Within HSE06//r2SCAN+rVV10, fluorinated α-Al2O3(0001), with 15.3 bridging F per nm², after adsorbing 2.9 HF per nm² (1.37 nm² cell) (remark: a rebuilt layer, which a real surface needn't reach) is found to have a change in vacuum level on surface modification, aligned to the potential in the slab interior of -0.10 eV.
GaN(101̄0) with one NH₂ on each top Ga and one H on each top N, after 1.0 NH₂ per nm² are replaced by Cl (0.99 nm² cell) was studied in rev-vdW-DF2//r2SCAN+rVV10, where its change in vacuum level on surface modification, aligned to the potential in the slab interior equals 0.40 eV.